DFT results

Calculations on H2* dissociation to 2 H* on Ir(111) pre-covered with 9.7 O atoms/nm² (slab cell with a surface area of 1.03 nm²) with rev-vdW-DF2 (remark: this method missed its lab check on clean surfaces' barriers; the barrier may be too high, as the path starts above the reactants' lowest state; a stray imaginary mode, so a lower structure may lie near; the layer rearranges into a higher form than its reference, and a lower one may exist; the search may have missed a lower arrangement of the layer; DFT didn't follow the whole path; the clean surface's value is doubtful) yield an energy of the transition state less that on the clean surface, both relative to the gas of 0.35 eV.

Calculations on 3C-SiC:N (F-43m, 0.926% of C sites, [N] = 4.5×10²⁰ cm⁻³) (without spin-orbit coupling, periodic arrangement of neutral dopant atoms, undoped bulk r2SCAN cell dimensions) with r2SCAN meta-GGA (remark: not checked against measurements) yield a shift of the valence band edge on doping (aligned at the host's cores) of -0.018 eV, a spectral weight kept by the valence band edge of 98 %, a share of the valence band edge on N of 0.2 %, a shift of the conduction band edge on doping (aligned at the host's cores) of -0.027 eV, a spectral weight kept by the conduction band edge of 99 % and a share of the conduction band edge on N of 0.5 %.

With DFT-LDA, we obtain for vacancy-compensated Mg-doped Pca2₁ HfO2, Mg on 3.12% of cation sites and vacancies on 1.56% of O sites (film orientation (001), biaxial strain -1%, one Hf31MgO63 SQS, switching path: uniform, via tetragonal) (remark: the same calculation in r2SCAN+rVV10 missed its lab check; real films switch at far lower fields) an intrinsic coercive field from the path's steepest slope (forward) of 15.8 MV/cm and an intrinsic coercive field from the path's steepest slope (backward) of 13.9 MV/cm.

With rev-vdW-DF2, we obtain for hydrogen interstitial in the subsurface region of Rh(100) (1.7 × 10¹⁴ H atoms/cm², most stable position in the 2.15–4.3 Å depth range) a largest displacement of a host atom of 0.06 Å and a strain energy of the host lattice of 0.09 eV.

Calculations on the gas-phase abstraction Cu(iPr-amd) + CH3 → Cu(CH3CH(CH3)NC(CH3)NC(CH3)CH3) + CH4 (iPr-amd: N,N'-diisopropylacetamidinate) with transition-state theory with Eckart tunneling on ωB97M-V//ωB97X-D3(BJ) (remark: not checked against measurements; overstated, as the saddle lies below the reactants) yield a log10 of the rate constant in cm³ molecule⁻¹ s⁻¹ (100 °C, high-pressure limit) of -10.3, a log10 of the rate constant in cm³ molecule⁻¹ s⁻¹ (200 °C, high-pressure limit) of -10.9, a log10 of the rate constant in cm³ molecule⁻¹ s⁻¹ (300 °C, high-pressure limit) of -11.3 and a log10 of the rate constant in cm³ molecule⁻¹ s⁻¹ (400 °C, high-pressure limit) of -11.5.

With rev-vdW-DF2, we obtain for the reaction Co(CO)3(NO)(g) + 6 SiH2Cl2(g) → CoSi2(s) + 4 SiHCl3(g) + 3 CO(g) + 4 H2(g) + NO(g) (remark: this method missed its lab check, putting depositions too far uphill) an electronic reaction energy of 1.94 eV, a reaction free energy with each gas at 1 bar (200 °C) of -1.07 eV, a reaction free energy with each gas at 1 bar (300 °C) of -1.62 eV and a reaction free energy with each gas at 1 bar (400 °C) of -2.17 eV.

With LAK on r2SCAN geometries, we obtain for an In atom (neighbours O at 2.13, 2.13, 2.14, 2.15, 2.34 and 2.35 Å; nearest metal Zn at 2.97 Å; 4.88 Å from the defect) at an O vacancy (charge +1; the missing O was bonded to 2 Ga and 1 Zn; nearest metals Ga at 1.8 Å, Zn at 2.1 Å, Ga at 2.5 Å, In at 3.4 Å and In at 3.7 Å) in low-density amorphous InGaZnO4 (5.24 g/cm³) (remark: a learned potential made the glass; this form is never the stable one in HSE06) a net s spin on the atom (in its PAW sphere) of 0.002 electrons, a net p spin on the atom (in its PAW sphere) of 0.001 electrons and a net d spin on the atom (in its PAW sphere) of 0.000 electrons.

Calculations on the yttrium rhenium boride Y3ReB7 (No. 63) (r2SCAN-optimized geometry with lattice parameters a < c < b) with HSE06 + Boltzmann transport with a constant mean free path (remark: the same calculation in r2SCAN missed its lab check; the mean Hall coefficient's sign depends on the scattering that is assumed) yield an apparent carrier density from the size of the mean Hall coefficient at 295 K of 1.11 ×10²² cm⁻³ and a Hall mobility at 295 K per nm of mean free path of 1.33 cm²/(V s).

With PBE0-D3(BJ)/SMD//B3LYP-D4, we obtain for the attack of H2SO4(aq) that breaks the Si–N bond of Si(NH2)3-N(SiH3)2 (a cluster representing silicon nitride) (microsolvated by 3 additional H2O, c(preassociated etchant) = 1 mol/L, associative path) (remark: this method missed its lab check) a Gibbs energy of the fourth transition state relative to the separated reactants (Si-O forms, 25 °C) of -54.1 kJ/mol, a Gibbs energy of the fourth intermediate relative to the separated reactants (adduct, 25 °C) of -124.3 kJ/mol, a Gibbs energy of the fifth transition state relative to the separated reactants (2 H transfers, 25 °C) of -48.8 kJ/mol, a Gibbs energy of the fifth intermediate relative to the separated reactants (adduct, 25 °C) of -56.8 kJ/mol, a Gibbs energy of the sixth transition state relative to the separated reactants (Si-N breaks, 25 °C) of -47.8 kJ/mol and a Gibbs energy of the product complex relative to the separated reactants (25 °C) of -111.3 kJ/mol.

Calculations on GaN (P63mc) (wurtzite structure, in shear on (0001) along [1-100], other stresses relaxed) with r2SCAN meta-GGA yield a lowest phonon frequency (over a small supercell's wavevectors without the translations, negative if imaginary, at 31.5% shear strain) of 1.34 THz.

With optB88-vdW//r2SCAN+rVV10, we obtain for the reaction N-H* + Ti(NMe2)4 → N-Ti(NMe2)3* + HNMe2 (Ti(NMe2)4 = tetrakis(dimethylamido)titanium) on amorphous Si3N4 with surface densities of 4.3 NH2 and 4.3 NH per nm² (in-plane cell area 1.16 nm²) (remark: not checked against measurements; its edge-sharing tetrahedra may be unusually reactive; one patch of a glass that a learned potential made; the slab has a lower form) a reaction energy (from the separated reactants to the adsorbed products) of -1.04 eV, a reaction energy (from the separated reactants to the separated products) of -0.76 eV and a desorption energy of the gaseous product of 0.28 eV.

With BEEF-vdW on rev-vdW-DF2 geometries, we obtain for an ordered monolayer of the carboxylic acid C11H5F17O2 (R-COOH → RCOO* + ½ H2, R = 1H,1H,2H,2H-perfluorodecyl) on bare Mo(110) substrate (Γ = 3.58 molecules nm⁻², 1/cell) (remark: not checked against measurements) a work function of the uncoated surface of 4.79 eV.

With r2SCAN meta-GGA, we obtain for an In atom (bonded to 5 O at 2.07 to 2.23 Å) in non-crystalline In-Zn oxide of metal composition In:Zn = 5:1 (pristine structure from quench run 2) (remark: such values missed their lab check, which had only other elements; a learned potential made the glass) a quadrupole coupling C_Q of ¹¹⁵In of 144 MHz and a field-gradient asymmetry η of 0.35.

With r2SCAN+rVV10, we obtain for the band of the symmetric Si-Cl stretch of Cl bonded to Si (mixed with the motion of the slab's own bonds; skeletal bend at Si bonded to three Cl and O; one mode per cell) at the reacting site after the step O-H* + SiCl4 → O-SiCl3* + HCl on amorphous SiO2 with 4.1 OH/nm² (1.5 nm² per periodic cell) (remark: not checked against measurements; one small patch, and a learned potential made the glass; the product may have lower forms; less sure, as it couples to atoms that were held) an infrared intensity (per cell, field normal to the surface) of 14 km/mol.

Calculations on the gas-phase dissociative ionization e⁻ + Ru(allyl)Br(CO) → RuBr(CO) + allyl⁺ + 2 e⁻ with PBE0-D3(BJ)//ωB97X-D3(BJ) (remark: not checked against measurements; a ground state's spin is unsure) yield a thermochemical threshold energy at 0 K of 11.38 eV.

With r2SCAN meta-GGA, we obtain for N on O's site in amorphous In-Ga-Zn oxide (In:Ga:Zn = 1:3:2) (charge +1, as N bonded to an O, with O bonded to Zn at 1.90 Å, In at 2.28 Å, and N bonded to Ga at 1.91 Å, In at 2.11 Å, In at 2.35 Å) (remark: a learned potential made the glass) a O-N bond length of 1.528 Å, a highest harmonic wavenumber of the defect's atoms, with the host held of 747 cm-1, a Bader charge of that O of -0.89 e and a Bader charge of that N of -0.89 e.

With ωB97X-D3(BJ), we obtain for the vapor-phase conversion of TaBr5 to Ta(N(CH3)2)Br4 by ligand exchange with SiH3N(CH3)2 (byproduct SiH3Br) a Ta-N distance (new bond in the first product) of 1.90 Å, a Ta-N Mayer bond order (new bond in the first product) of 1.37, a Hirshfeld charge on the Ta in the first product of 0.55 e, a Si-Br distance (new bond in the second product) of 2.21 Å, a Si-Br Mayer bond order (new bond in the second product) of 1.13 and a Hirshfeld charge on the Si in the second product of 0.31 e.

With GGA-PBEsol, we obtain for a 5-atom Sn cluster on the bare TiN(100) surface (lowest-lying isomer found, unreacted with the support) (remark: the same calculation in r2SCAN+rVV10 missed its lab check; a larger cell may hold a lower, longer shape; the program warned about an electronic state) a binding energy per atom against free atoms (positive if bound) of 3.32 eV.

Calculations on monoclinic ZrO2, space group P21/c, doped with magnesium (3.12% of cation sites) and containing 1.56% compensating oxygen vacancies (epitaxially strained to the (111) plane of the polar phase at +2% biaxial strain, in its own lowest-energy orientation, single Zr31MgO63 SQS) with GGA-PBEsol (remark: not checked against measurements) yield a shortest edge of the pseudocubic cell of 4.962 Å, a middle edge of the pseudocubic cell of 5.125 Å and a longest edge of the pseudocubic cell of 5.323 Å.

With RPBE//r2SCAN+rVV10, we obtain for the ligand transfer O* + SO2Cl2 → O-SO2Cl* + Cl*, which hands Cl to a top Ti atom (originally bonded to 5 O) on bare anatase TiO2(101) (1.55 nm² cell) (remark: not checked against measurements) an activation barrier (from the adsorbed state) of 1.48 eV, a transition-state energy (relative to the separated reactants) of 1.66 eV, a reverse barrier of 1.89 eV and an overall barrier (largest rise from any state to a later one) of 1.66 eV.

With r2SCAN meta-GGA, we obtain for Mo interstitial in a-Ru50Zr50 (optimized from starting points in the largest free-volume pockets, avg. over sites) (remark: not checked against measurements; a learned potential made the glass) a solution energy (against bulk Mo) of 1.05 eV.

With r2SCAN meta-GGA, we obtain for interstitial molecular O2 in amorphous In-Ga-Zn-O with In:Ga:Zn of 5:1:3 (charge -2, as a peroxide ion, with O bonded to In at 2.10 Å, In at 2.21 Å, and O bonded to In at 2.19 Å, In at 2.24 Å, In at 2.44 Å) (remark: a learned potential made the glass) a O-O bond length of 1.452 Å, a highest harmonic wavenumber of the defect's atoms, with the host held of 936 cm-1 and a mean Bader charge of that O of -0.71 e.

With PBE0-D3(BJ)/SMD//B3LYP-D4 with no outer waters, we obtain for the substitution of H2O in [Pd(H2O)4]²⁺ by Cl⁻ to give [PdCl(H2O)3]⁺ in water (remark: the same calculation in ωB97M-V/SMD missed its lab check; the method's mean absolute error on like measurements is 8.8 log units) a log10 of the binding constant at 25 °C of 18.0.

With B2GP-PLYP-D3(BJ)//ωB97X-D3(BJ), we obtain for the gas-phase dissociative electron attachment e⁻ + Co(C2Me2)(CO)(NO) → Co(CO)(NO)⁻ + MeC≡CMe (C2Me2: 2-butyne) (remark: not checked against measurements) a thermochemical threshold energy at 0 K of 0.27 eV.

With HSE06 hybrid DFT, we obtain for interstitial Li (Li_{i}) diffusion in cubic GaAs (path: the lowest for long-range travel, charge +1) (remark: a rival form or path lies close; the same calculation in r2SCAN missed its lab check) a lowest principal value of the saddle's elastic dipole less the ground state's orientation average (positive if it expands the crystal) of -0.6 eV, a middle principal value of the saddle's elastic dipole less the ground state's orientation average (positive if it expands the crystal) of 1.8 eV and a highest principal value of the saddle's elastic dipole less the ground state's orientation average (positive if it expands the crystal) of 1.8 eV.

Calculations on a 4-layer stack of BN in Ab Bc Ab Ba stacking (stacking listed bottom to top, anions in uppercase) with HSE06 on r2SCAN+rVV10 geometries (remark: not checked against measurements) yield a valence band maximum relative to the vacuum above (at 0.95 of the way from Γ to K) of -6.626 eV, a share of the valence band maximum on layer 1 from the bottom of 0.00 %, a share of the valence band maximum on layer 2 from the bottom of 1 %, a share of the valence band maximum on layer 3 from the bottom of 38 %, a share of the valence band maximum on layer 4 from the bottom of 61 % and a conduction band minimum relative to the vacuum above (at M) of -0.962 eV.

With B2GP-PLYP-D3(BJ)//ωB97X-D3(BJ), we obtain for the gas-phase dissociative electron attachment e⁻ + GeCl3(dmae) → GeCl2(dmae)⁻ (rearranged) + Cl (dmae: 2-dimethylaminoethoxo) (remark: not checked against measurements) a thermochemical threshold energy at 0 K of 0.59 eV.

With r2SCAN+rVV10, we obtain for pseudomorphic Nb on bare ZrN(100) (3 monolayers) a work function of 3.70 eV, a shortest distance from the first layer to substrate N of 2.21 Å, a Bader charge per atom of the first layer of 0.17 e, a magnitude of the top layer's Hirshfeld spin moment per atom of 0.00 μB and a top layer's d-band centre relative to the Fermi level of 0.64 eV.

With HSE06 hybrid DFT, we obtain for O-deficient site (V_O) with 2 H added, close to the a-Al2O3/a-SiO2 interface (at a depth of 1.2 Å in amorphous Al2O3 from interface 1) (remark: one site in one model; a nearby site is lower; a lower state of another sort isn't counted; includes a wider rearrangement of the stack; a lower structure may be missing; not checked against measurements) a binding energy (positive if bound) relative to 2 separate atoms of interstitial H 2.1 Å into the amorphous Al2O3 (Fermi level at mid-gap of amorphous Al2O3) of 1.03 eV.

Calculations on a Mn atom (bonded to 5 C and Mn; one of 2 alike) of gaseous dimanganese decacarbonyl (Mn2(CO)10) (in the isolated-molecule limit) with r2SCAN on r2SCAN+rVV10 geometries yield a Bader charge of Mn (ground state) of 0.91 e and a Bader charge of Mn (with the core hole, counting its charge) of 0.72 e.

Calculations on SiH3 adsorbed on Si(100)-(2×1), with one OH and one H on each dimer, and every OH on the same side of the row (coverage 0.85 per nm², intact) with r2SCAN+rVV10 (remark: at best metastable, as a reacted form is lower in r2SCAN+rVV10; a bond of the surface opens) yield a deformation energy of the surface of 2.18 eV, a deformation energy of the adsorbate of 0.03 eV, an interaction energy of the deformed adsorbate and surface of -3.05 eV, a nonlocal dispersion term of the adsorption energy of -0.18 eV, a zero-point energy change on adsorption of 0.10 eV and a highest harmonic wavenumber of the adsorbate of 2190 cm-1.

Calculations on the gas-phase reaction MoBr5⁻ → MoBr4 + Br⁻ with ωB97M-V//ωB97X-D3(BJ) (remark: not checked against measurements) yield a dissociation energy at 0 K of 2.17 eV.